Calculated properties

Task: estimate the r2SCAN+rVV10 with HSE06 band edges result for an Al dopant on an As site ($\mathrm{Al_{As}}$) in arsenic triselenide (As$_{2}$Se$_{3}$) in C2/m (4i Wyckoff site, 6 Se neighbours, mean distance 2.68 Å, chemical potentials set to the elemental phases) (remark: not checked against measurements).
Answer: formation energy with the Fermi level at midgap -2.23 eV and stable charge state q at midgap E$_{F}$ 0.00 e

Task: estimate the B2GP-PLYP-D3(BJ)//ωB97X-D3(BJ) result for gaseous CoS⁻ (quintet, anion of: cobalt monosulfide) (remark: the triplet is spin-contaminated, so the true gap may differ much; a ground state's spin is unsure).
Answer: electronic energy of the triplet state with respect to the quintet state 0.27 eV

Q: What does ωB97M-V/SMD//B3LYP-D4 give for HF attack on a B(OH)$_{2}$-OB(OH)$_{2}$ cluster representing B$_{2}$O$_{3}$ with B–O bond rupture in aqueous medium (3 additional explicit H₂O, etchant at 1 mol L⁻¹, associative reaction path) (remark: this method missed its lab check)?
A: The product complex (PC) electronic energy relative to infinitely separated reactants is -43.6 kJ/mol.

Q: What does HSE06 ΔSCF on r2SCAN+rVV10 geometries give for a C atom (in C2H5S; bonded to 2 H, C and S) of reacted EtSH (split into C2H5S (on Hf) and H (on O)) on clean (-111)-oriented monoclinic HfO$_{2}$ surface (at a coverage of 0.76/nm²) (remark: its lab check passed, but had no case like this; other products may be lower)?
A: The C 1s binding energy (referenced to the vacuum level of the adsorbate-free surface, calibrated to one measured line) is 290.11 eV.